Calculated properties

Compound & Space group & Case & Theory & Result \\
\hline
HfTaNbWSi2 & Amm2 & - & PET-MAD-S 1.6 (machine-learned potential) & modulus of rigidity (Hill average) 102.0 GPa; E_Hill 257.6 GPa; maximum phonon frequency at Γ (simulation cell) 402.1 cm⁻¹; relative energy E_rel (reference: Cm ordering) -0.210 meV atom⁻¹; νH 0.263; polycrystalline P-wave velocity 5.166 km/s \\
RhCo2 & Fd-3m & - & DFT (r2SCAN) & elastic constant C44 113.2 GPa; largest local spin magnetic moment μ_spin 2.105 μB; νH 0.312; polycrystalline P-wave velocity 5.968 km/s; speed of sound (shear waves, polycrystal) 3.122 km/s; θD from elastic constants 452.2 K \\
InGa2N2Sb & P3m1 & - & hybrid DFT (HSE06) & calculated VBM–CBM gap 0.0 eV \\
Rh4Ni3 & Cm & - & DFT (PBEsol) & cell length a 8.230 Å; cell length b 3.652 Å; c lattice constant 5.779 Å; theoretical density 11.34 g cm⁻³; mean nearest-neighbour (NN) spacing 2.544 Å; angle between the a and c axes of the conventional cell 97.89 ° \\
scheelite strontium tungsten oxide & - & - & mBJ & calculated VBM–CBM gap 5.5 eV \\
Co3Ag2Cu2 & I4mm & - & DFT (LDA) & net spin moment 0.7 μ_B/atom \\
ZnAl2SnN4 & Pm & - & DFT (PBEsol) & bulk elastic modulus 171 GPa \\
SrB2S4 & Cccm & - & BEEF-vdW & speed of sound (shear waves, polycrystal) 3.015 km/s; θD from elastic constants 366.8 K \\
TiMo2Si3C6 & P3m1 & - & PET-OMat-S (machine-learned potential) & frequency of the lowest Γ-point optical mode (negative values denote imaginary frequencies) 53.43 cm⁻¹ \\
C3S8 & P-1 & P = 3 GPa & r2SCAN+D3(BJ) & first-shell C bond distance (max.) 1.723 Å; volumetric strain -13.31 % \\
TiAgBr6 & P-1 & - & TM & calculated VBM–CBM gap 0.0 eV \\
ε-cobalt metal & P4132 & -3% isotropic strain within the (110) plane & PET-OMat-S (machine-learned potential) & energy difference ΔE with respect to the unstrained lattice 20.02 meV atom⁻¹; average in-plane normal stress (+ tensile, − compressive) -10.07 GPa \\